Computed values

Task: estimate the rSCAN result for a 2D sheet of CrFeBr6 (-1.6% biaxial strain in its plane) (remark: not the ground state).
Answer: electron affinity 5.98 eV

Q: What does GGA-PBE give for a 2D sheet of ordered Cd0.5Hg0.5I2?
A: The electron affinity is 4.89 eV.

Q: What does WC give for a 2D sheet of ZrPtSe2Te2 (-1.5% biaxial strain in its plane) (remark: doubtful)?
A: The electron affinity is 4.54 eV.

Q: What does HSE03 give for a 2D sheet of ordered In0.5Ga0.5S0.5Se0.5 (-1% uniaxial strain along a shortest lattice vector)?
A: The electron affinity is 4.33 eV.